{"formula": "SrHfPt", "sg": "#129", "xc": "r²SCAN", "5d-projected electron count per Hf site in the occupied bands": 3.2, "DOS-weighted average of E − E_F over occupied Hf 5d states [eV]": -2.36, "5d-projected electron count per Pt site in the occupied bands": 8.9, "DOS-weighted average of E − E_F over occupied Pt 5d states [eV]": -3.98}
{"formula": "CaScAsO", "sg": "Pmma", "xc": "r²SCAN", "remark": "elastically unstable", "stiffness coefficient c44 [GPa]": -10.5, "stiffness coefficient c55 [GPa]": 34.9, "stiffness coefficient c66 [GPa]": 45.8}
{"formula": "Ca4Ag2Ga", "sg": "#166", "xc": "r²SCAN", "shear elastic modulus [GPa]": 18.8, "tensile modulus [GPa]": 47.3, "Poisson's ratio ν": 0.26, "mass density [g cm⁻³]": 3.77, "K [GPa]": 32.3, "universal anisotropic index": 0.07}
{"formula": "CaPtSi2", "sg": "#63", "xc": "r²SCAN", "volume-normalized absorption cross section of a small nanosphere in water (400–700 nm) [μm²/μm³]": 16, "volume-normalized absorption cross section of a small nanosphere in water (700–1350 nm) [μm²/μm³]": 7.3}